CaAu2Si2, (100) film, about 11 Å thick, with Cu for the outermost Au; DFT-PBEsol; mean distance to the closest neighbouring atom 2.545 Å; height difference Δz between the highest and lowest atoms 8.748 Å; d_NN between a substituted site and the rest of the film 2.407 Å
Ca2CdSbBi in Cmc21, (100) surface, 9.3 Å film; DFT-PBEsol; mean distance to the closest neighbouring atom 2.940 Å; geometric slab thickness excluding atomic radii 7.699 Å; closest atom–atom distance 2.781 Å
PtAg2 in P-3m1, (10-11) surface, 4.6 Å film; DFT (r2SCAN); mean distance to the closest neighbouring atom 2.698 Å; geometric slab thickness excluding atomic radii 3.597 Å; closest atom–atom distance 2.626 Å
BrSbSr2(11-20) surface in R-3m, rhombohedral, 7.1 Å thick; hybrid DFT (HSE06); mean distance to the closest neighbouring atom 3.195 Å; geometric slab thickness excluding atomic radii 5.125 Å; closest atom–atom distance 3.175 Å
TiIrGe in Pnma, (001) surface, 3.7 Å film; DFT (r2SCAN); mean distance to the closest neighbouring atom 2.480 Å; geometric slab thickness excluding atomic radii 2.941 Å; closest atom–atom distance 2.461 Å
CrFe2Pd8(100) surface in C2/m, monoclinic, 13.2 Å thick; DFT (r2SCAN) (remark: not the ground state); mean distance to the closest neighbouring atom 2.585 Å; geometric slab thickness excluding atomic radii 11.92 Å; closest atom–atom distance 2.445 Å
ordered Hg0.5Zn0.5Te(110) surface in I-42d, tetragonal, 8.9 Å thick; hybrid DFT (HSE06); mean distance to the closest neighbouring atom 2.662 Å; geometric slab thickness excluding atomic radii 7.377 Å; closest atom–atom distance 2.595 Å
HgZnSe2 in Cm, (010) surface, 6.2 Å film; hybrid DFT (HSE06); mean distance to the closest neighbouring atom 2.476 Å; geometric slab thickness excluding atomic radii 4.626 Å; closest atom–atom distance 2.401 Å
arsenic trioxide (As2O3) in C2, monoclinic, freestanding sheet, 3-layer; HSE06+D3; mean distance to the closest neighbouring atom 1.774 Å; height difference Δz between the highest and lowest atoms 10.92 Å; average interlayer spacing 4.645 Å
TiV2, thin (110)-oriented layer, thickness ≈ 9 Å, Hf substituted for the outermost Ti; DFT-PBEsol; mean distance to the closest neighbouring atom 2.463 Å; height difference Δz between the highest and lowest atoms 6.818 Å; d_NN between a substituted site and the rest of the film 2.755 Å
V4SiSb2 in I4/mcm, (101) surface, 6.3 Å film; DFT (r2SCAN); mean distance to the closest neighbouring atom 2.455 Å; geometric slab thickness excluding atomic radii 5.281 Å; closest atom–atom distance 2.365 Å
Al2Sc(10-10) surface in P63/mmc, hexagonal, 4.6 Å thick; DFT (r2SCAN); mean distance to the closest neighbouring atom 2.748 Å; geometric slab thickness excluding atomic radii 3.414 Å; closest atom–atom distance 2.536 Å
Ag2BaS2SiTe2(100) surface in C2, monoclinic, 7.1 Å thick; DFT (r2SCAN); mean distance to the closest neighbouring atom 2.486 Å; geometric slab thickness excluding atomic radii 7.142 Å; closest atom–atom distance 2.112 Å
Cu2Ga7Sr3(100) surface in C2/m, monoclinic, 9.1 Å thick; DFT (r2SCAN); mean distance to the closest neighbouring atom 2.681 Å; geometric slab thickness excluding atomic radii 7.904 Å; closest atom–atom distance 2.406 Å
AuTlS2 in P4/mbm, (100) surface, 3.7 Å film; hybrid DFT (HSE06); mean distance to the closest neighbouring atom 2.555 Å; geometric slab thickness excluding atomic radii 1.656 Å; closest atom–atom distance 2.350 Å
In6Ga2Bi in C2/m, (110) surface, 8.5 Å film; DFT-PBEsol; mean distance to the closest neighbouring atom 2.874 Å; geometric slab thickness excluding atomic radii 6.081 Å; closest atom–atom distance 2.643 Å
CaGePd(010) surface in P21/c, monoclinic, 5.7 Å thick; DFT (r2SCAN); mean distance to the closest neighbouring atom 2.632 Å; geometric slab thickness excluding atomic radii 4.134 Å; closest atom–atom distance 2.446 Å
ordered TiTa0.5Nb0.5C2(110) surface in P4mm, tetragonal, 8.8 Å thick; DFT (r2SCAN); mean distance to the closest neighbouring atom 2.107 Å; geometric slab thickness excluding atomic radii 6.724 Å; closest atom–atom distance 2.043 Å
BiISr2(11-20) surface in R-3m, rhombohedral, 9.7 Å thick; hybrid DFT (HSE06); mean distance to the closest neighbouring atom 3.290 Å; geometric slab thickness excluding atomic radii 7.885 Å; closest atom–atom distance 3.222 Å
Bi2MgZr6(10-10) surface in P-62m, hexagonal, 13.5 Å thick; DFT (r2SCAN); mean distance to the closest neighbouring atom 2.917 Å; geometric slab thickness excluding atomic radii 11.51 Å; closest atom–atom distance 2.745 Å
Pt3CuAl6 in P3m1, (11-20) surface, 4.2 Å film; DFT (r2SCAN); mean distance to the closest neighbouring atom 2.509 Å; geometric slab thickness excluding atomic radii 2.166 Å; closest atom–atom distance 2.488 Å
Al2Ni, thin (100)-oriented layer, ~8 Å slab cut parallel to {100} of the tetragonal parent structure, with Ga occupying the outermost Al sites; DFT-PBEsol; mean distance to the closest neighbouring atom 2.472 Å; height difference Δz between the highest and lowest atoms 6.345 Å; d_NN between a substituted site and the rest of the film 2.645 Å
AlGa2Y6(10-10) surface in P-62m, hexagonal, 20.2 Å thick; DFT (r2SCAN); mean distance to the closest neighbouring atom 2.993 Å; geometric slab thickness excluding atomic radii 18.93 Å; closest atom–atom distance 2.873 Å
vanadium ditelluride (VTe2) in R3m, rhombohedral, freestanding sheet, 2-layer; r²SCAN+D3(BJ); mean distance to the closest neighbouring atom 2.707 Å; height difference Δz between the highest and lowest atoms 10.37 Å; average interlayer spacing 6.900 Å